DFT-LDA run on Li2ScGaTe4 in I-4 finished: ΔHf = -0.76 eV atom⁻¹
DFT (PBEsol) run on HfGaSe in P4/nmm (remark: without LO-TO splitting) finished: highest-frequency Γ mode without LO–TO splitting = 226 1/cm
PET-MAD-S 1.6 (machine-learned potential) run on LaLuS2F2 in C2/m finished: ΔHf = -3.29 eV atom⁻¹
HSE06 hybrid DFT run on calcium peroxide in Cmcm, ε_biax = +1.5% in the (001) plane finished: theoretical energy gap = 4.41 eV